Computed values

Within transition-state theory on rev-vdW-DF2//r²SCAN+rVV10 (no better than guessing on published processes), the initial uptake of tricarbonyl(trimethylenemethane)ruthenium with no inhibitor on Si(110) with one H on each top Si atom versus amorphous SiO2 with 4.1 OH per nm² (precursor supplied at 10 Pa) (remark: this method missed its lab check on sticking probabilities; first steps on ideal surfaces, not a film's selectivity; one patch of a glass that a learned potential made; the limits are for a further step that takes 1 s or no time; the reference surface relaxed to a lower form; the slab has a lower form; this approach missed its lab check on selectivity) is found to have a lower limit of log10 of the uptake rate on H-terminated Si(110) over that on SiO2 (150 °C) of -11.5, a lower limit of log10 of the uptake rate on H-terminated Si(110) over that on SiO2 (250 °C) of -10.2, a lower limit of log10 of the uptake rate on H-terminated Si(110) over that on SiO2 (350 °C) of -8.3, a upper limit of log10 of the uptake rate on H-terminated Si(110) over that on SiO2 (150 °C) of -10.1, a upper limit of log10 of the uptake rate on H-terminated Si(110) over that on SiO2 (250 °C) of -5.6 and a upper limit of log10 of the uptake rate on H-terminated Si(110) over that on SiO2 (350 °C) of -2.4. The reaction C8H11O2Si* + H* → C6H6 + C2H6O2Si* at a full inhibitor layer of trimethoxy(phenyl)silane (bound by SiPh(OMe)3 + H* → SiC8H11O2* + CH4O; 2.5 per nm²) on amorphous HfO2 with 6.7×10¹⁴ OH/cm² (simulation cell cross-section 1.19 nm²) was studied in transition-state theory on HSE06-D3(BJ)//r²SCAN+rVV10 (remark: r2SCAN+rVV10 missed its lab check on layers' densities and losses; one patch of a glass that a learned potential made; other bonds change too; the loss may only thin the layer; with estimated vibrations), where its log10 of the net rate per site in s⁻¹, ignoring competing reactions (150 °C) equals -9.0, its log10 of the net rate per site in s⁻¹, ignoring competing reactions (250 °C) equals -4.8, its log10 of the net rate per site in s⁻¹, ignoring competing reactions (350 °C) equals -2.0 and its log10 of the net rate per site in s⁻¹, ignoring competing reactions (450 °C) equals 0.1. Within transition-state theory on ωB97M-V//r²SCAN+rVV10, (cyclopentadienyl)tris(dimethylamido)hafnium adsorbed on a full inhibitor layer of CF3COOH (bound by CF3COOH + OH* → C2O2F3* + H2O; 3.4 per nm²), less one molecule per cell, on amorphous SiO2 with 4.1×10¹⁴ OH/cm² (in-plane cell area 1.45 nm², pressure of the gas 10 Pa) (remark: not checked against measurements; one patch of a glass that a learned potential made; the slab has a lower form; with estimated vibrations) is found to have a log10 of the equilibrium fractional coverage by the intact molecule, ignoring reactions (250 °C) of -7.5. Within optB88-vdW//r²SCAN+rVV10, the reaction Ru(EtCp)(dmpd) → Ru(EtCp)* + dmpd* (Ru(EtCp)(dmpd) = (2,4-dimethylpentadienyl)(ethylcyclopentadienyl)ruthenium) on pristine Pt(111) (simulation cell cross-section 1.07 nm²) (remark: r2SCAN+rVV10 missed its lab check on barriers; a higher saddle may lie on the way; crowded by its periodic images; its electronic state is in doubt; the saddle may be that of another motion) is found to have a transition-state energy (relative to the separated reactants) of -1.42 eV. Within transition-state theory on optB88-vdW//r²SCAN+rVV10, the reaction Ru(chd)(CO)2* + H2 → RuH(CO)2(chd·H)* (and then RuC8H10O2 leaves to the gas) on amorphous Ta2O5 with 4.7 OH per nm², carrying the product of Ru(chd)(CO)3 → Ru(chd)(CO)2* + CO (1.27 nm² cell, gas at 10 Pa) (remark: not checked against measurements; a higher saddle may lie on the way; a lower path may exist; an upper limit; one patch of a glass that a learned potential made; the precursor's own reaction is doubtful; the saddle may be that of another motion; the slab has a lower form) is found to have a log10 of the net rate per site in s⁻¹, ignoring competing reactions (150 °C) of -5.4, a log10 of the net rate per site in s⁻¹, ignoring competing reactions (250 °C) of -3.7, a log10 of the net rate per site in s⁻¹, ignoring competing reactions (350 °C) of -2.5 and a log10 of the net rate per site in s⁻¹, ignoring competing reactions (450 °C) of -1.6. The reaction Ru(tmm)(CO)3 → Ru(tmm)(CO)2* + CO* (Ru(tmm)(CO)3 = tricarbonyl(trimethylenemethane)ruthenium) at a full inhibitor layer of trimethoxy(propyl)silane (bound by Si(nPr)(OMe)3 → SiC6H15O3* + ½ H2; 1.4 per nm²) on pristine Co(0001) (in-plane cell area 1.47 nm², pressure of the gas 10 Pa) was studied in transition-state theory on rev-vdW-DF2//r²SCAN+rVV10 (remark: not checked against measurements; from a constrained structure, not a true saddle; the inhibitors move aside, over an unknown barrier; with estimated vibrations), where its log10 of the forward rate per site in s⁻¹, ignoring the reverse reaction (250 °C) equals 4.2. Within transition-state theory on optB88-vdW//r²SCAN+rVV10, tetrakis(dimethylamido)hafnium adsorbed on a full inhibitor layer of butyltrihydroxysilane (bound by Si(nBu)(OH)3 → SiC4H11O3* + ½ H2; 5.4 per nm²), less one molecule per cell, on pristine W(110) (simulation cell cross-section 1.48 nm²) (remark: not checked against measurements; the reference layer relaxed to a lower form; with estimated vibrations) is found to have a log10 of the rate constant of molecular desorption in s⁻¹ (150 °C) of 10.6 and a log10 of the rate constant of molecular desorption in s⁻¹ (250 °C) of 12.2. Within transition-state theory on optB88-vdW//r²SCAN+rVV10, the reaction C6H11* + H2 → C6H12 + H* at a full inhibitor layer of 3-hexyne (bound by hexyne + H* → C6H11*; 2.7 per nm²) on a-MoO3 with 4.1 OH/nm² (Mo native oxide model) (in-plane cell area 1.46 nm², pressure of the gas 10 Pa) (remark: r2SCAN+rVV10 missed its lab check on layers' densities and losses; one patch of a glass that a learned potential made) is found to have a Arrhenius activation energy of the reaction from the adsorbed state (250 °C) of 1.70 eV, a log10 of the rate constant of the reaction from the adsorbed state in s⁻¹ (250 °C) of -4.1 and a log10 of the reaction probability per collision (250 °C) of -17.4.